## surface-bound Mo(NH)I on (001)-oriented, Mo/N-terminated beta-phase Mo₂N
rev-vdW-DF2 results
remark: the program warned about an electronic state
shortest Mo-Mo bond length at the adsorbate/surface interface: 2.66 Å
shortest I–Mo bond length between adsorbate and surface: 2.87 Å
shortest N–Mo bond length between adsorbate and surface: 2.04 Å
d_Mo–I of the adsorbed species: 2.73 Å
d_Mo–N of the adsorbed species: 1.86 Å
d_N–H of the adsorbed species: 1.02 Å

## MoOBr₃_ads on molybdenum (321)
rev-vdW-DF2 results
remark: some starts fell apart, so it may be short-lived
shortest Mo-Mo bond length at the adsorbate/surface interface: 2.60 Å
shortest Br–Mo bond length between adsorbate and surface: 2.65 Å
shortest O–Mo bond length between adsorbate and surface: 1.97 Å
length of the longest Mo-Br bond within the adsorbed species: 2.85 Å
d_Mo–O of the adsorbed species: 2.05 Å

## MoO₂Cl₂ adsorbed on the H-precovered (7.3 nm⁻²), Si-terminated (112) surface of tetragonal MoSi₂, slab cell with a surface area of 1.24 nm²
rev-vdW-DF2 results
remark: the surface itself rearranges; the layer rearranges into a higher form than its reference, and a lower one may exist; an adsorbed state may be short-lived; it may split as it lands
shortest Mo-Mo bond length at the adsorbate/surface interface: 2.46 Å
shortest Mo–Si bond length between adsorbate and surface: 2.70 Å
shortest O–Si bond length between adsorbate and surface: 1.66 Å
length of the longest Mo-Cl bond within the adsorbed species: 2.38 Å
length of the longest Mo-O bond within the adsorbed species: 1.97 Å

## Mo(PF3) adsorbed on Si-terminated Mo3Si(110)
rev-vdW-DF2 results
shortest Mo-Mo bond length at the adsorbate/surface interface: 2.37 Å
shortest Mo–Si bond length between adsorbate and surface: 2.60 Å
d_Mo–P of the adsorbed species: 2.39 Å
length of the longest F-P bond within the adsorbed species: 1.59 Å